First-principles data

Cs2AgFeF6 in P4/mmm by DFT (r2SCAN) → μ_0M (r2SCAN) 0.00 T
orthorhombic MnSiTh in #62 by DFT (r2SCAN) → μ_0M (r2SCAN) 0.00 T
LiCa3OsO6 in R-3c by DFT (r2SCAN) → μ_0M (r2SCAN) 0.00 T
tetragonal CrF4K in #123 by DFT (r2SCAN) → μ_0M (r2SCAN) 0.00 T
NiAs-type MnSb in P63/mmc by DFT (r2SCAN) → μ_0M (r2SCAN) 1.00 T
rhombohedral Cl6MnRe in #146 by DFT (r2SCAN) → μ_0M (r2SCAN) 0.00 T
hexagonal FeIr3 in #194 by DFT (r2SCAN) → μ_0M (r2SCAN) 0.00 T
orthorhombic CoPTa in #62 by DFT (r2SCAN) → μ_0M (r2SCAN) 0.23 T, (BH)max upper limit (r2SCAN, self-consistent) 11 kJ/m³
tetragonal AuCrF6K2 in #139 by DFT (r2SCAN) → μ_0M (r2SCAN) 0.00 T
orthorhombic Al2Fe3Th in #65 by DFT (r2SCAN) → μ_0M (r2SCAN) 0.84 T, magnetic anisotropy field μ₀H_K calculated self-consistently with r²SCAN 7.6 T, (BH)max upper limit (r2SCAN, self-consistent) 140 kJ/m³, magnetic hardness parameter κ (self-consistent r2SCAN) 2.13
tetragonal GaLaMn in #129 by DFT (r2SCAN) → μ_0M (r2SCAN) 0.00 T
tetragonal BaBi2MgMn in #129 by DFT (r2SCAN) → μ_0M (r2SCAN) 0.00 T
rhombohedral Br6Cu2Tc in #148 by DFT (r2SCAN) → μ_0M (r2SCAN) 0.00 T
rhombohedral BaFeO3 in #160 by DFT (r2SCAN) → μ_0M (r2SCAN) 0.27 T
Ba2FeIF6 in P4/mmm by DFT (r2SCAN) → μ_0M (r2SCAN) 0.00 T
tetragonal CrF6W in #87 by DFT (r2SCAN) → μ_0M (r2SCAN) 0.00 T